First-principles data

RPBE//r2SCAN+rVV10 gives the reaction AlCl3(PMe3)2* + 3 H* (on O) → Al vacancy holding 3 H + AlCl3(PMe3)2(g) at a top Al atom (originally bonded to 3 O) on clean α-Al2O3(0001) surface (1.37 nm² cell) (remark: not checked against measurements; a state may be metastable) a desorption energy (E_des) of the etch product of 0.24 eV.

RPBE//r2SCAN+rVV10 predicts that the reaction Al(CO)* + 3 F* → Al vacancy + AlF3(CO)(g) at a top Al atom (originally bonded to 5 F) on (01-12) surface of α-AlF3 at its pentacoordinate site (1.92 nm² cell) (remark: not checked against measurements) has a desorption energy (E_des) of the etch product of 3.15 eV.

r2SCAN+rVV10 gives the reaction Hf(NH2)* + 3 F* → Hf vacancy + HfF3(NH2)(g) at a top Hf atom (originally bonded to already come out onto the surface, 6.3 Å from its site, and has 6 F) on fluorinated m-HfO2(-111), F areal density 18.3 × 10¹⁴ cm⁻² (in a rebuilt form of the surface, 1.31 nm² cell) (remark: not checked against measurements; the surface has many rebuilt forms, and lower ones may exist; the surface is metastable, as it has a lower form) a desorption energy (E_des) of the etch product of 3.14 eV.

RPBE//r2SCAN+rVV10 gives the reaction Ni(TMEDA)* + 2 Cl* → NiCl2(TMEDA)(g) (TMEDA = tetramethylethylenediamine) at the added Ni atom (originally bonded to 4 Cl) on NiCl2(10-14) carrying one additional NiCl2 formula unit (1.44 nm² cell) (remark: not checked against measurements) a desorption energy (E_des) of the etch product of -0.38 eV.

RPBE//r2SCAN+rVV10 gives the reaction Zn(en)* + 2 F* → Zn vacancy + ZnF2(en)(g) (en = ethylenediamine) at a top Zn atom (originally bonded to 4 F and 1 O) on fluorinated wurtzite ZnO(10-10), with 11.9 F per nm² (1.34 nm² cell) (remark: not checked against measurements; the surface is metastable, as it has a lower form) a desorption energy (E_des) of the etch product of 0.62 eV.